DFT results

Calculations on the gas-phase dissociation TaCl5(NHMe2) → TaCl5 + HNMe2 with PBE0-D3(BJ)//ωB97X-D3(BJ) (remark: not checked against measurements) yield a D_0 of 1.30 eV. Calculations on the gas-phase dissociation SiMe3(nBu) → SiMe2(nBu) + CH3 with PBE0-D3(BJ)//ωB97X-D3(BJ) (remark: not checked against measurements) yield a D_0 of 3.80 eV. Calculations on O atom loss from gaseous ReO2F2 to form ReOF2 with CCSD(T)//ωB97X-D3(BJ) (remark: not checked against measurements; some of this molecule's thresholds have a large triples correction) yield a D_0 of 5.65 eV. With PBE0-D3(BJ)//ωB97X-D3(BJ), we obtain for vapor-phase InCl2(NH2) splitting into neutral InCl2 and NH2 fragments (remark: not checked against measurements) a D_0 of 2.78 eV. With B2GP-PLYP-D3(BJ)//ωB97X-D3(BJ), we obtain for the gas-phase dissociation SiMe3(SH) → SiMe2(SH) + CH3 (remark: not checked against measurements) a D_0 of 3.78 eV. Calculations on I atom loss from gaseous CHFClI to form CHFCl with B2GP-PLYP-D3(BJ)//ωB97X-D3(BJ) (remark: not checked against measurements) yield a D_0 of 2.00 eV. With B2GP-PLYP-D3(BJ)//ωB97X-D3(BJ), we obtain for S atom loss from gaseous HCS to form CH (remark: not checked against measurements) a D_0 of 5.98 eV. Calculations on the gas-phase dissociation MoMe6 → MoMe5 + CH3 with r2SCAN-D4//ωB97X-D3(BJ) (remark: not checked against measurements) yield a D_0 of 0.81 eV. With PBE0-D3(BJ)//ωB97X-D3(BJ), we obtain for the gas-phase dissociation Ti(NH2)2(NMe2)2 → Ti(NH2)(NMe2)2 + NH2 (remark: not checked against measurements) a D_0 of 3.64 eV. With PBE0-D3(BJ)//ωB97X-D3(BJ), we obtain for the gas-phase dissociation InMe2(OiPr) → InMe(OiPr) + CH3 (remark: not checked against measurements) a D_0 of 2.51 eV. Calculations on the gas-phase dissociation nBuSH → CH3CH2CH2CH2S + H (parent molecule: 1-butanethiol) with r2SCAN-D4//ωB97X-D3(BJ) (remark: not checked against measurements) yield a D_0 of 3.54 eV. With PBE0-D3(BJ)//ωB97X-D3(BJ), we obtain for the gas-phase dissociation AlCl(NHMe) → AlCl + NHMe (remark: not checked against measurements) a D_0 of 2.19 eV. Calculations on the gas-phase dissociation FeCpH(CO) → FeCp(CO) + H with ωB97M-V//ωB97X-D3(BJ) (remark: not checked against measurements) yield a D_0 of 2.29 eV. Calculations on the gas-phase dissociation Ga(OSiH3) → Ga + SiH3O with r2SCAN-D4//ωB97X-D3(BJ) (remark: not checked against measurements) yield a D_0 of 4.90 eV. With PBE0-D3(BJ)//ωB97X-D3(BJ), we obtain for the gas-phase dissociation BBr3(NCMe) → BBr3 + MeCN (NCMe: acetonitrile) (remark: not checked against measurements) a D_0 of 0.55 eV. Calculations on the gas-phase dissociation InMeF2 → InMeF + F with ωB97M-V//ωB97X-D3(BJ) (remark: not checked against measurements) yield a D_0 of 4.79 eV.